First-principles data

Calculations on LuSbTe in I4/mmm with DFT (PBEsol) yield a G_VRH of 36.50 GPa, a Young's modulus E in the Hill approximation of 93.04 GPa, an elastic modulus C11 of 119.5 GPa, an elastic modulus C12 of 71.63 GPa, an elastic modulus C13 of 29.34 GPa and an elastic modulus C33 of 123.9 GPa. Calculations on Sc2Te in P-3m1 with DFT (PBEsol) yield a K_0 of 60 GPa.